Simulation summary

crystal  space group  system  functional  remark  formation enthalpy [eV atom⁻¹]
K2SiAsP  Ima2  -  HSE06  -  -0.53
Cu<sub>4</sub>Ge  No. 125  -  r2SCAN  -  0.16
Pb5HgSe3Te3  P3m1  -  MACE-MPA-0 (machine-learned potential)  -  -0.40
RhAuCu<sub>4</sub>  No. 47  -  PBEsol  -  0.04
La<sub>2</sub>Au<sub>3</sub>AlSn<sub>4</sub>  No. 115  -  PET-OMAD-S (machine-learned potential)  -  -0.57
ZnPbSeTe  No. 156  -  HSE06  doubtful: it includes the strain energy of another functional's geometry  -0.47
La6GeAs2  Amm2  -  r2SCAN  -  -0.99
Sn3Si  I-42d  -  SevenNet-0 (machine-learned potential)  -  0.19
LuTaN<sub>2</sub>O  No. 14  -  MACE-MPA-0 (machine-learned potential)  -  -2.07
Ag<sub>2</sub>B<sub>2</sub>S<sub>3</sub>Se  No. 1  ordering with P1 symmetry, 40% of pairs unlike  r2SCAN  -  -0.28
SrGaTaO<sub>5</sub>  No. 15  -  vdW-DF-cx  -  -2.91
Al<sub>7</sub>As<sub>3</sub>Sb<sub>4</sub>  No. 160  -  r2SCAN  -  -0.37